Relaxed structures from a DFT study of the etch step *Ga + *AsH + HF(g) + H2O(g) → *Ga-F + *AsH-H + H2O(g) (HF splitting its H-F bond over Ga and AsH, with H2O as the proton's relay) on GaAs(110), with one OH on each top Ga and one H on each top As

They can include metastable forms and reference structures, such as a clean host or a free molecule. Learned potentials proposed many of the starting structures, and made any amorphous part.

A slab (As30FGa30H27O13), relaxed in r2SCAN+rVV10 with the first 42 atoms held:
101
Lattice="11.9803 0 0 0 11.2952 0 0 0 27.5" pbc="T T F"
H 0.693 4.458 6.005
H 4.683 4.457 6.003
H 8.671 4.458 6
H 0.688 10.106 6.002
H 4.677 10.106 6
H 8.676 10.107 6.001
O 3.862 4.509 6.504
O 7.853 4.507 6.505
O 11.853 4.505 6.507
O 3.858 10.156 6.504
O 7.857 10.155 6.505
O 11.848 10.156 6.504
H 2.028 2.266 6.864
H 6.022 2.264 6.863
H 10.014 2.266 6.864
H 2.027 7.912 6.863
H 6.022 7.912 6.863
H 10.016 7.911 6.863
Ga 0.007 5.607 7.942
Ga 4 5.609 7.94
Ga 7.993 5.608 7.94
Ga 0.006 11.257 7.94
Ga 3.999 11.257 7.94
Ga 7.994 11.256 7.94
As 2.003 1.36 8.065
As 5.997 1.359 8.065
As 9.991 1.36 8.066
As 2.004 7.007 8.065
As 5.997 7.007 8.065
As 9.991 7.006 8.065
Ga 1.995 2.848 10.015
Ga 5.989 2.847 10.014
Ga 9.982 2.848 10.015
As 0 4.254 9.992
As 3.993 4.253 9.988
As 7.986 4.253 9.988
Ga 1.995 8.495 10.015
Ga 5.989 8.495 10.014
Ga 9.983 8.493 10.014
As -0.001 9.901 9.988
As 3.993 9.901 9.988
As 7.987 9.9 9.988
Ga 3.991 0.012 11.992
Ga 7.992 0.015 11.979
As 1.992 1.425 11.992
As 5.99 1.419 11.999
As 9.99 1.421 11.997
Ga 7.983 5.632 12.009
Ga 11.968 5.647 12.001
Ga 3.999 5.652 11.982
As 1.994 7.054 11.982
As 5.993 7.061 11.985
As 9.977 7.058 11.996
Ga 0.001 11.292 11.999
Ga 1.996 2.891 13.947
Ga 2.004 8.493 13.946
Ga 5.99 8.523 13.935
Ga 5.966 2.804 14.017
Ga 9.983 2.813 14.006
As 7.975 4.213 14.02
As 4.006 4.267 13.985
As 11.959 4.257 14.019
Ga 9.996 8.49 13.974
As 0.008 9.904 14.008
As 3.988 9.911 13.997
As 7.999 9.892 13.955
As 9.985 1.294 15.948
As 1.99 1.442 15.884
As 2.031 7.015 15.889
As 9.983 7.015 15.94
As 6.019 7.073 15.888
As 5.957 1.274 15.964
Ga 7.971 5.618 16.015
Ga 0.029 5.664 16.035
Ga 4.055 5.654 16.009
Ga 7.978 11.182 16.015
Ga 3.887 11.229 16.081
Ga 0.065 11.254 16.076
H 9.927 2.209 17.145
H 1.999 2.34 17.091
H 1.994 7.944 17.067
H 9.973 7.942 17.125
H 6.035 7.961 17.099
H 6.025 2.181 17.163
O 7.967 9.907 17.307
O 4.179 4.472 17.411
O 7.807 4.469 17.428
O 0.211 10.167 17.504
O 3.325 10.273 17.507
O 0.256 4.755 17.609
H 5.099 4.384 17.688
H 3.795 9.482 17.804
H 1.144 10.137 17.77
H 11.428 4.382 17.972
H 8.16 10.24 18.188
H 7.89 4.913 18.277
H 3.091 5.035 18.632
F 3.828 7.626 18.645
H 1.604 5.45 18.731
H 3.2 6.889 18.878
O 2.481 5.638 19.117

A slab (As30FGa30H27O13), relaxed in r2SCAN+rVV10 with the first 42 atoms held:
101
Lattice="11.9803 0 0 0 11.2952 0 0 0 27.5" pbc="T T F"
H 0.693 4.458 6.005
H 4.683 4.457 6.003
H 8.671 4.458 6
H 0.688 10.106 6.002
H 4.677 10.106 6
H 8.676 10.107 6.001
O 3.862 4.509 6.504
O 7.853 4.507 6.505
O 11.853 4.505 6.507
O 3.858 10.156 6.504
O 7.857 10.155 6.505
O 11.848 10.156 6.504
H 2.028 2.266 6.864
H 6.022 2.264 6.863
H 10.014 2.266 6.864
H 2.027 7.912 6.863
H 6.022 7.912 6.863
H 10.016 7.911 6.863
Ga 0.007 5.607 7.942
Ga 4 5.609 7.94
Ga 7.993 5.608 7.94
Ga 0.006 11.257 7.94
Ga 3.999 11.257 7.94
Ga 7.994 11.256 7.94
As 2.003 1.36 8.065
As 5.997 1.359 8.065
As 9.991 1.36 8.066
As 2.004 7.007 8.065
As 5.997 7.007 8.065
As 9.991 7.006 8.065
Ga 1.995 2.848 10.015
Ga 5.989 2.847 10.014
Ga 9.982 2.848 10.015
As 0 4.254 9.992
As 3.993 4.253 9.988
As 7.986 4.253 9.988
Ga 1.995 8.495 10.015
Ga 5.989 8.495 10.014
Ga 9.983 8.493 10.014
As -0.001 9.901 9.988
As 3.993 9.901 9.988
As 7.987 9.9 9.988
Ga 3.994 0.006 11.987
Ga 11.979 0.005 11.991
As 1.996 1.417 11.998
As 5.992 1.416 12
As 9.98 1.418 11.987
Ga 3.996 5.631 12.006
Ga 0.009 5.661 11.985
Ga 7.974 5.656 11.987
As 2.006 7.063 11.988
As 5.983 7.066 11.994
As 9.982 7.061 11.994
Ga 7.983 11.292 11.998
Ga 9.986 2.918 13.912
Ga 1.992 2.826 13.997
Ga 5.998 2.807 14.012
As 3.999 4.225 14.015
As 0.022 4.274 13.986
As 7.964 4.266 13.989
Ga 1.993 8.501 13.958
Ga 5.98 8.48 13.984
Ga 9.986 8.487 13.977
As 3.993 9.893 13.977
As 7.985 9.888 14.008
As 11.976 9.905 13.998
As 9.993 1.464 15.842
As 1.998 7.028 15.906
As 5.979 6.992 15.938
As 9.988 6.992 15.924
Ga 8.062 0.003 16.015
Ga 11.926 0.006 16.022
As 2.003 1.326 15.953
As 5.992 1.299 15.972
Ga 0.017 5.612 16.046
Ga 3.967 5.604 16.049
Ga 7.986 5.602 16.05
Ga 3.986 11.174 16.052
H 10.009 2.33 17.071
H 2.056 7.938 17.103
H 5.954 7.915 17.126
H 10 7.897 17.125
H 2.029 2.238 17.15
H 6.017 2.204 17.173
O 3.884 9.934 17.36
O 3.692 4.541 17.492
O 7.849 4.491 17.474
O 11.914 4.516 17.486
O 8.364 10.257 17.505
O 11.445 10.268 17.452
H 9.321 10.221 17.676
H 0.79 4.433 17.92
H 4.493 4.313 17.973
H 8.666 4.429 17.98
H 0.195 9.981 18.008
H 4.102 10.381 18.193
H 7.547 10.526 18.855
F 4.862 0.471 19.183
H 5.742 0.064 19.4
O 7.009 10.719 19.68
H 6.882 9.876 20.123

A slab (As30FGa30H27O13), relaxed in r2SCAN+rVV10 with the first 42 atoms held:
101
Lattice="11.9803 0 0 0 11.2952 0 0 0 27.5" pbc="T T F"
H 0.693 4.458 6.005
H 4.683 4.457 6.003
H 8.671 4.458 6
H 0.688 10.106 6.002
H 4.677 10.106 6
H 8.676 10.107 6.001
O 3.862 4.509 6.504
O 7.853 4.507 6.505
O 11.853 4.505 6.507
O 3.858 10.156 6.504
O 7.857 10.155 6.505
O 11.848 10.156 6.504
H 2.028 2.266 6.864
H 6.022 2.264 6.863
H 10.014 2.266 6.864
H 2.027 7.912 6.863
H 6.022 7.912 6.863
H 10.016 7.911 6.863
Ga 0.007 5.607 7.942
Ga 4 5.609 7.94
Ga 7.993 5.608 7.94
Ga 0.006 11.257 7.94
Ga 3.999 11.257 7.94
Ga 7.994 11.256 7.94
As 2.003 1.36 8.065
As 5.997 1.359 8.065
As 9.991 1.36 8.066
As 2.004 7.007 8.065
As 5.997 7.007 8.065
As 9.991 7.006 8.065
Ga 1.995 2.848 10.015
Ga 5.989 2.847 10.014
Ga 9.982 2.848 10.015
As 0 4.254 9.992
As 3.993 4.253 9.988
As 7.986 4.253 9.988
Ga 1.995 8.495 10.015
Ga 5.989 8.495 10.014
Ga 9.983 8.493 10.014
As -0.001 9.901 9.988
As 3.993 9.901 9.988
As 7.987 9.9 9.988
As 1.995 1.397 11.953
As 5.996 1.407 11.998
As 9.976 1.41 11.995
Ga 7.984 5.647 11.995
Ga 4.011 5.669 11.982
Ga 11.964 5.669 11.985
As 1.995 7.068 11.989
As 5.999 7.075 11.996
As 9.975 7.074 12.004
Ga 4.004 11.29 12
Ga 7.987 11.273 12.007
Ga 11.965 11.288 12.007
Ga 2.002 2.923 13.835
Ga 1.992 8.526 13.947
Ga 5.983 2.814 13.995
Ga 9.985 2.843 13.971
As 7.977 4.229 13.986
As 4.017 4.273 13.977
As 11.966 4.274 13.979
Ga 9.997 8.441 14.036
Ga 5.982 8.454 14.013
As 4.006 9.893 14.014
As 7.992 9.85 14.009
As 11.965 9.906 14.042
As 2.024 1.478 15.731
As 9.965 1.369 15.931
As 1.981 7.064 15.882
Ga 0.055 0.091 16.013
As 5.976 1.313 15.953
Ga 7.979 5.54 16.041
Ga 3.915 5.61 16.041
As 10.011 6.913 15.991
As 5.973 6.953 15.971
Ga 7.991 11.206 16.033
Ga 3.911 11.279 16.033
Ga 0.079 5.543 16.089
H 2.06 2.42 16.893
H 6.031 2.235 17.143
H 9.935 2.302 17.113
H 2.034 7.954 17.094
H 9.974 7.845 17.174
H 5.995 7.885 17.153
O 7.921 4.274 17.344
O 8.028 9.959 17.347
O 0.39 4.401 17.479
O 3.407 4.62 17.484
O 3.522 10.226 17.462
H 1.336 4.489 17.694
O 0.252 10.666 17.683
H 4.006 3.937 17.801
H 1.153 10.317 17.768
H 8.062 4.623 18.23
H 8.16 10.32 18.229
H 3.536 10.793 18.247
H 0.441 2.563 18.546
H 0.428 0.986 18.634
F 3.216 1.451 18.923
H 2.252 1.637 19.016
O 0.765 1.804 19.061

A slab (As30FGa30H25O12), relaxed in r2SCAN+rVV10 with the first 42 atoms held:
98
Lattice="11.9803 0 0 0 11.2952 0 0 0 27.5" pbc="T T F"
H 0.693 4.458 6.005
H 4.683 4.457 6.003
H 8.671 4.458 6
H 0.688 10.106 6.002
H 4.677 10.106 6
H 8.676 10.107 6.001
O 3.862 4.509 6.504
O 7.853 4.507 6.505
O 11.853 4.505 6.507
O 3.858 10.156 6.504
O 7.857 10.155 6.505
O 11.848 10.156 6.504
H 2.028 2.266 6.864
H 6.022 2.264 6.863
H 10.014 2.266 6.864
H 2.027 7.912 6.863
H 6.022 7.912 6.863
H 10.016 7.911 6.863
Ga 0.007 5.607 7.942
Ga 4 5.609 7.94
Ga 7.993 5.608 7.94
Ga 0.006 11.257 7.94
Ga 3.999 11.257 7.94
Ga 7.994 11.256 7.94
As 2.003 1.36 8.065
As 5.997 1.359 8.065
As 9.991 1.36 8.066
As 2.004 7.007 8.065
As 5.997 7.007 8.065
As 9.991 7.006 8.065
Ga 1.995 2.848 10.015
Ga 5.989 2.847 10.014
Ga 9.982 2.848 10.015
As 0 4.254 9.992
As 3.993 4.253 9.988
As 7.986 4.253 9.988
Ga 1.995 8.495 10.015
Ga 5.989 8.495 10.014
Ga 9.983 8.493 10.014
As -0.001 9.901 9.988
As 3.993 9.901 9.988
As 7.987 9.9 9.988
Ga 3.999 0.02 11.982
Ga 7.984 0.002 11.99
Ga 11.971 0.027 11.978
As 1.997 1.428 11.994
As 5.996 1.429 11.998
As 9.973 1.428 11.996
Ga 3.997 5.637 12.015
Ga 7.988 5.629 12.005
Ga 11.974 5.638 12.017
As 1.995 7.038 11.96
As 5.99 7.045 11.982
As 9.984 7.049 11.987
Ga 1.986 8.555 13.841
Ga 5.961 8.491 13.937
Ga 10.012 8.494 13.944
Ga 2.003 2.845 13.983
Ga 5.988 2.839 13.999
Ga 9.975 2.833 13.997
As 0.002 4.241 14.049
As 7.987 4.261 14.03
As 3.99 9.914 13.973
As 7.984 9.853 13.959
As 11.974 9.93 13.973
As 3.994 4.256 14.052
F 1.936 7.437 15.264
As 2.003 1.337 15.914
As 6.011 1.301 15.91
As 9.951 1.289 15.912
As 5.949 7.065 15.918
As 10.048 7.059 15.922
Ga 7.992 5.712 16.031
Ga 4.005 11.231 16.041
Ga 7.975 11.163 16.008
Ga 11.975 11.239 16.051
Ga 11.789 5.373 16.232
Ga 4.25 5.335 16.265
H 2.033 2.224 17.136
H 6.006 2.171 17.133
H 9.915 2.186 17.117
H 6.027 7.973 17.114
H 10.042 7.97 17.118
As 2.022 5.783 17.259
O 10.893 4.29 17.425
O 7.845 10.019 17.414
O 4.929 4.181 17.48
O 7.835 4.665 17.506
O 3.83 10.145 17.482
O 11.89 10.183 17.518
H 5.877 4.322 17.648
H 8.716 4.39 17.798
H 0.789 9.937 17.826
H 2.015 7.151 17.864
H 4.652 10.063 17.976
H 8.578 10.102 18.032
H 11.473 3.857 18.058
H 2.023 4.982 18.543

A slab (As30FGa30H25O12), relaxed in r2SCAN+rVV10 with the first 42 atoms held:
98
Lattice="11.9803 0 0 0 11.2952 0 0 0 27.5" pbc="T T F"
H 0.693 4.458 6.005
H 4.683 4.457 6.003
H 8.671 4.458 6
H 0.688 10.106 6.002
H 4.677 10.106 6
H 8.676 10.107 6.001
O 3.862 4.509 6.504
O 7.853 4.507 6.505
O 11.853 4.505 6.507
O 3.858 10.156 6.504
O 7.857 10.155 6.505
O 11.848 10.156 6.504
H 2.028 2.266 6.864
H 6.022 2.264 6.863
H 10.014 2.266 6.864
H 2.027 7.912 6.863
H 6.022 7.912 6.863
H 10.016 7.911 6.863
Ga 0.007 5.607 7.942
Ga 4 5.609 7.94
Ga 7.993 5.608 7.94
Ga 0.006 11.257 7.94
Ga 3.999 11.257 7.94
Ga 7.994 11.256 7.94
As 2.003 1.36 8.065
As 5.997 1.359 8.065
As 9.991 1.36 8.066
As 2.004 7.007 8.065
As 5.997 7.007 8.065
As 9.991 7.006 8.065
Ga 1.995 2.848 10.015
Ga 5.989 2.847 10.014
Ga 9.982 2.848 10.015
As 0 4.254 9.992
As 3.993 4.253 9.988
As 7.986 4.253 9.988
Ga 1.995 8.495 10.015
Ga 5.989 8.495 10.014
Ga 9.983 8.493 10.014
As -0.001 9.901 9.988
As 3.993 9.901 9.988
As 7.987 9.9 9.988
Ga 3.998 0.028 11.976
Ga 7.987 0.005 11.99
Ga 11.973 0.024 11.98
As 1.995 1.431 11.994
As 5.998 1.431 11.999
As 9.975 1.431 12.001
Ga 3.995 5.634 12.013
Ga 7.985 5.631 12.008
Ga 11.976 5.635 12.017
As 1.995 7.035 11.956
As 5.987 7.046 11.984
As 9.983 7.045 11.985
Ga 2 8.547 13.839
Ga 5.957 8.505 13.93
Ga 10.011 8.503 13.931
Ga 1.995 2.837 13.992
Ga 5.979 2.833 14.006
Ga 9.994 2.833 14.009
As 3.985 4.25 14.048
As 7.985 4.248 14.034
As 0.004 9.917 13.967
As 3.989 9.926 13.964
As 7.985 9.858 13.959
As 0.005 4.253 14.052
F 2.021 7.431 15.261
As 1.992 1.328 15.926
As 6.006 1.29 15.918
As 9.959 1.283 15.916
As 5.911 7.073 15.909
As 10.043 7.073 15.912
Ga 7.978 5.743 15.978
Ga 3.997 11.228 16.044
Ga 7.978 11.166 16.013
Ga 11.972 11.22 16.041
Ga 4.198 5.343 16.254
Ga 11.757 5.342 16.26
H 9.965 2.137 17.149
H 1.988 2.212 17.147
H 5.951 7.99 17.101
H 9.956 7.987 17.104
H 5.998 2.144 17.151
As 1.987 5.757 17.276
O 7.979 4.599 17.432
O 8.08 10.038 17.435
O 4.936 4.206 17.461
O 11.016 4.202 17.463
H 5.903 4.282 17.491
H 10.049 4.281 17.493
O 0.133 10.104 17.463
O 4.123 10.143 17.49
H 3.255 9.907 17.836
H 1.974 7.135 17.858
H 7.299 10.097 17.996
H 11.32 10.113 18.009
H 7.975 5.071 18.272
H 1.985 4.965 18.559

A slab (As30FGa30H27O13), relaxed in r2SCAN+rVV10 with the first 42 atoms held:
101
Lattice="11.9803 0 0 0 11.2952 0 0 0 27.5" pbc="T T F"
H 0.693 4.458 6.005
H 4.683 4.457 6.003
H 8.671 4.458 6
H 0.688 10.106 6.002
H 4.677 10.106 6
H 8.676 10.107 6.001
O 3.862 4.509 6.504
O 7.853 4.507 6.505
O 11.853 4.505 6.507
O 3.858 10.156 6.504
O 7.857 10.155 6.505
O 11.848 10.156 6.504
H 2.028 2.266 6.864
H 6.022 2.264 6.863
H 10.014 2.266 6.864
H 2.027 7.912 6.863
H 6.022 7.912 6.863
H 10.016 7.911 6.863
Ga 0.007 5.607 7.942
Ga 4 5.609 7.94
Ga 7.993 5.608 7.94
Ga 0.006 11.257 7.94
Ga 3.999 11.257 7.94
Ga 7.994 11.256 7.94
As 2.003 1.36 8.065
As 5.997 1.359 8.065
As 9.991 1.36 8.066
As 2.004 7.007 8.065
As 5.997 7.007 8.065
As 9.991 7.006 8.065
Ga 1.995 2.848 10.015
Ga 5.989 2.847 10.014
Ga 9.982 2.848 10.015
As 0 4.254 9.992
As 3.993 4.253 9.988
As 7.986 4.253 9.988
Ga 1.995 8.495 10.015
Ga 5.989 8.495 10.014
Ga 9.983 8.493 10.014
As -0.001 9.901 9.988
As 3.993 9.901 9.988
As 7.987 9.9 9.988
Ga 3.993 0.015 11.99
Ga 7.991 0.013 11.984
Ga 11.976 0.013 11.984
As 1.994 1.426 12.004
As 5.992 1.424 11.986
As 9.984 1.426 11.999
Ga 3.989 5.641 11.998
Ga 7.995 5.646 11.996
Ga 11.973 5.619 12.024
As 1.989 7.043 11.964
As 5.989 7.054 11.991
As 9.99 7.057 11.995
Ga 1.996 8.519 13.886
Ga 5.994 8.517 13.943
Ga 1.995 2.808 14.026
Ga 9.978 2.79 14.031
Ga 5.991 2.865 13.955
As 3.982 4.242 14.016
As 8.003 4.241 14.004
Ga 9.982 8.512 13.953
As 0 9.912 13.973
As 3.994 9.915 13.988
As 7.988 9.914 13.976
As 11.97 4.22 14.064
As 2 7.056 15.811
As 5.99 1.389 15.886
As 6.006 7.046 15.893
As 9.964 7.061 15.922
As 2.01 1.295 15.988
As 9.977 1.258 15.972
Ga 7.989 5.624 16.015
Ga 0.001 5.705 16.032
Ga 3.996 5.688 15.996
Ga 0.021 11.162 16.093
Ga 4.048 11.223 16.081
Ga 7.926 11.21 16.064
H 2.004 8.004 16.974
H 6.023 2.279 17.1
H 5.977 7.949 17.094
H 9.976 7.982 17.112
H 2.004 2.221 17.178
H 9.951 2.172 17.17
O 7.966 4.445 17.406
O 11.886 9.933 17.404
O 7.721 10.074 17.449
O 4.448 10.165 17.491
O 3.878 4.798 17.596
O 0.183 4.867 17.652
H 6.806 10.104 17.764
H 4.729 4.464 17.898
H 3.72 9.721 17.949
H 11.336 4.51 17.991
H 0.684 9.787 17.956
H 7.988 4.879 18.265
H 2.847 5.718 18.712
H 1.309 5.795 18.747
F 2.28 8.633 18.886
H 2.203 7.628 19.009
O 2.108 6.22 19.125

A slab (As30FGa30H27O13), relaxed in r2SCAN+rVV10 with the first 42 atoms held:
101
Lattice="11.9803 0 0 0 11.2952 0 0 0 27.5" pbc="T T F"
H 0.693 4.458 6.005
H 4.683 4.457 6.003
H 8.671 4.458 6
H 0.688 10.106 6.002
H 4.677 10.106 6
H 8.676 10.107 6.001
O 3.862 4.509 6.504
O 7.853 4.507 6.505
O 11.853 4.505 6.507
O 3.858 10.156 6.504
O 7.857 10.155 6.505
O 11.848 10.156 6.504
H 2.028 2.266 6.864
H 6.022 2.264 6.863
H 10.014 2.266 6.864
H 2.027 7.912 6.863
H 6.022 7.912 6.863
H 10.016 7.911 6.863
Ga 0.007 5.607 7.942
Ga 4 5.609 7.94
Ga 7.993 5.608 7.94
Ga 0.006 11.257 7.94
Ga 3.999 11.257 7.94
Ga 7.994 11.256 7.94
As 2.003 1.36 8.065
As 5.997 1.359 8.065
As 9.991 1.36 8.066
As 2.004 7.007 8.065
As 5.997 7.007 8.065
As 9.991 7.006 8.065
Ga 1.995 2.848 10.015
Ga 5.989 2.847 10.014
Ga 9.982 2.848 10.015
As 0 4.254 9.992
As 3.993 4.253 9.988
As 7.986 4.253 9.988
Ga 1.995 8.495 10.015
Ga 5.989 8.495 10.014
Ga 9.983 8.493 10.014
As -0.001 9.901 9.988
As 3.993 9.901 9.988
As 7.987 9.9 9.988
Ga 3.999 0.005 11.982
As 1.993 1.406 11.982
As 5.993 1.413 11.985
As 9.977 1.411 11.996
Ga 0.001 5.646 12.001
Ga 3.991 5.659 11.992
Ga 7.991 5.664 11.978
As 1.993 7.073 11.992
As 5.99 7.067 11.999
As 9.99 7.068 11.997
Ga 7.984 11.279 12.009
Ga 11.968 11.294 11.998
Ga 2.004 2.845 13.947
Ga 5.99 2.875 13.935
Ga 1.995 8.539 13.947
Ga 9.996 2.843 13.973
As 7.999 4.245 13.955
As 0.009 4.256 14.009
As 3.988 4.263 13.997
Ga 5.966 8.451 14.017
Ga 9.983 8.461 14.006
As 4.006 9.914 13.985
As 7.975 9.861 14.021
As 11.958 9.905 14.018
As 2.031 1.367 15.89
As 6.019 1.425 15.888
As 9.983 1.368 15.939
As 9.984 6.942 15.948
As 1.99 7.09 15.884
Ga 0.029 0.016 16.034
Ga 4.054 0.007 16.01
Ga 7.978 5.534 16.015
As 5.957 6.921 15.964
Ga 7.972 11.267 16.015
Ga 0.064 5.607 16.077
Ga 3.887 5.581 16.08
H 1.993 2.296 17.067
H 6.035 2.315 17.099
H 9.974 2.295 17.125
H 9.926 7.857 17.145
H 2 7.987 17.091
H 6.024 7.828 17.164
O 7.968 4.258 17.306
O 4.178 10.12 17.411
O 7.811 10.119 17.429
O 0.21 4.521 17.506
O 3.324 4.625 17.506
O 0.254 10.402 17.607
H 5.098 10.034 17.69
H 3.795 3.835 17.803
H 1.143 4.49 17.772
H 11.426 10.028 17.969
H 8.158 4.59 18.188
H 7.896 10.565 18.277
F 3.825 1.979 18.647
H 3.089 10.684 18.632
H 1.602 11.097 18.731
H 3.196 1.242 18.878
O 2.479 11.286 19.117

A slab (As30FGa30H27O13), relaxed in r2SCAN+rVV10 with the first 42 atoms held:
101
Lattice="11.9803 0 0 0 11.2952 0 0 0 27.5" pbc="T T F"
H 0.693 4.458 6.005
H 4.683 4.457 6.003
H 8.671 4.458 6
H 0.688 10.106 6.002
H 4.677 10.106 6
H 8.676 10.107 6.001
O 3.862 4.509 6.504
O 7.853 4.507 6.505
O 11.853 4.505 6.507
O 3.858 10.156 6.504
O 7.857 10.155 6.505
O 11.848 10.156 6.504
H 2.028 2.266 6.864
H 6.022 2.264 6.863
H 10.014 2.266 6.864
H 2.027 7.912 6.863
H 6.022 7.912 6.863
H 10.016 7.911 6.863
Ga 0.007 5.607 7.942
Ga 4 5.609 7.94
Ga 7.993 5.608 7.94
Ga 0.006 11.257 7.94
Ga 3.999 11.257 7.94
Ga 7.994 11.256 7.94
As 2.003 1.36 8.065
As 5.997 1.359 8.065
As 9.991 1.36 8.066
As 2.004 7.007 8.065
As 5.997 7.007 8.065
As 9.991 7.006 8.065
Ga 1.995 2.848 10.015
Ga 5.989 2.847 10.014
Ga 9.982 2.848 10.015
As 0 4.254 9.992
As 3.993 4.253 9.988
As 7.986 4.253 9.988
Ga 1.995 8.495 10.015
Ga 5.989 8.495 10.014
Ga 9.983 8.493 10.014
As -0.001 9.901 9.988
As 3.993 9.901 9.988
As 7.987 9.9 9.988
Ga 0.005 0.009 11.983
As 2.004 1.413 11.996
As 5.987 1.403 11.974
As 9.978 1.407 11.985
Ga 0.004 5.663 11.988
Ga 3.992 5.653 11.992
Ga 7.982 5.659 11.987
As 1.998 7.065 11.983
As 5.991 7.07 12.007
As 9.979 7.073 11.993
Ga 3.996 11.277 12.002
Ga 7.977 11.277 12.024
Ga 5.97 2.861 13.916
Ga 10.003 2.886 13.921
Ga 1.999 2.84 13.979
As 7.983 4.25 13.977
As 0.019 4.275 13.99
As 3.984 4.263 13.995
Ga 1.982 8.476 13.97
Ga 9.98 8.533 13.953
As 3.998 9.846 13.994
As 0.009 9.909 13.981
Ga 5.995 8.422 14.051
As 7.963 9.901 14.081
As 5.94 1.385 15.844
As 2.007 1.342 15.927
As 10.027 1.423 15.851
As 2.001 7.008 15.928
As 9.992 7.052 15.88
Ga 11.967 5.639 16.038
As 6.005 6.881 16.018
Ga 3.997 11.214 16.006
Ga 11.971 11.265 16.021
Ga 7.994 0.11 16.056
Ga 3.944 5.539 16.106
Ga 8.077 5.553 16.053
H 5.843 2.306 17.026
H 2.062 2.254 17.124
H 10.08 2.315 17.059
H 2.02 7.926 17.12
H 10.009 7.937 17.098
H 6.01 7.811 17.203
O 8.415 4.409 17.449
O 3.973 10.034 17.383
O 11.697 10.17 17.444
O 3.496 4.462 17.472
O 11.638 4.581 17.48
H 9.337 4.524 17.729
O 7.94 10.82 17.785
H 4.197 4.029 17.984
H 0.448 4.393 17.999
H 0.475 10.11 18.032
H 8.787 10.458 18.072
H 4.41 10.367 18.173
H 7.927 2.957 18.369
H 7.744 1.396 18.635
O 7.561 2.286 18.988
H 6.147 2.609 19.086
F 5.185 2.857 19.051
